Computed values

- orthorhombic CrCaSi2O6 (Pbca, #61): r2SCAN+U conduction-band effective mass 13.00 mₑ
- monoclinic SrTeSe2 (Pm, #6): r2SCAN+rVV10 conduction-band effective mass 0.55 mₑ
- Cu2ZrTe2Se (C2/m): r2SCAN conduction-band effective mass 0.83 mₑ
- triclinic C22H28CoN2O10 (P-1, #2): r2SCAN+rVV10 conduction-band effective mass 8.20 mₑ